crystal & case & functional & remark & IR intensity per cell with the field normal to the surface [km/mol] \\
\hline
amorphous SiO2 slab bearing 4.1 OH per square nanometer of surface & band of the umbrella of CH3 bonded to C (mixed with the wag of CH2 bonded to C and N; 4 modes per cell) at the reacting site before the step O-H* + O-Hf(NEtMe)3* → (O)2Hf(NEtMe)2* + HNEtMe (earlier: Hf(NEtMe)4 binds at O-H and loses NEtMe as HNEtMe), 1.5 nm² cell & r2SCAN+rVV10 & not checked against measurements; one small patch, and a learned potential made the glass & 17 \\
Si(100)-(2×1), with one OH and one H on each dimer, and every OH on the same side of the row & band of the Si-O stretch of O bonded to Hf and Si (mixed with the Hf-O stretch of O bonded to Hf and Si; one mode per cell) at the reacting site after the step O-H* + HfCl4 → O-HfCl3* + HCl, 1.2 nm² cell & DFT (PBEsol) & not checked against measurements; the product may have lower forms & 200 \\